{"compound": "h-zirconium ruthenium phosphide", "method": "DFT (r2SCAN)", "ε′(633 nm)": 13, "dielectric loss factor ε″ at 633 nm wavelength": 20}
{"compound": "HfTiNi4Al2", "space_group": "P-6m2", "method": "DFT (r2SCAN)", "ε′(633 nm)": 9.5, "dielectric loss factor ε″ at 633 nm wavelength": 21}
{"compound": "SrCa2LaPd", "space_group": "P4/mmm", "method": "DFT (r2SCAN)", "ε′(633 nm)": -6.9, "dielectric loss factor ε″ at 633 nm wavelength": 10}
{"compound": "Mo4AlGeC2", "space_group": "P-6m2", "method": "DFT (r2SCAN)", "ε′(633 nm)": -6.0, "dielectric loss factor ε″ at 633 nm wavelength": 18}